First-principles data

* BaO₆SrTi₂ (No. 123), +1% uniaxial strain along [001], other dimensions held: r2SCAN+D3(BJ) (remark: doubtful) mh* (harmonic average over directions) 1.217 m_e
* ordered Ta₀.₅Nb₀.₅N (No. 156): WC (remark: doubtful: it includes the strain energy of another functional's geometry) enthalpy of formation -0.89 eV/atom
* Ba2SiVS6 (P-3m1): GGA-PBE net magnetization 0.10 μB per atom
* Co₂MnNi₄Ru (No. 25): PET-OMat-S (machine-learned potential) G_Hill 83.38 GPa, Young's modulus (Voigt–Reuss–Hill average) 215.5 GPa, polycrystalline Poisson's ratio ν (Hill average) 0.292, aggregate compressional wave velocity VP 5.559 km s⁻¹, polycrystalline shear wave velocity 3.013 km s⁻¹, Debye temperature from elastic wave velocities 443.5 K